DFT results

At the r²SCAN level, TaV2Al [P4/mmm, #123] shows an average volume per atom of 15.6 Å3/atom.
According to r²SCAN, Ru2AgGe [Fm-3m] has an average volume per atom of 14.4 Å3/atom.
According to r2SCAN+rVV10, CBi [C2/m, #12] has an average volume per atom of 28.1 Å3/atom.
At the r²SCAN level, Ga8C [P21/c, #14] shows an average volume per atom of 18.9 Å3/atom.